gaseous Hf(SiH3)(NMe2)3⁻, doublet, anion of: tris(dimethylamido)(silyl)hafnium | ωB97X-D3(BJ) (remark: the ion is at best metastable) | widest angle at hafnium between Hf–N and Hf–Si bonds 121 deg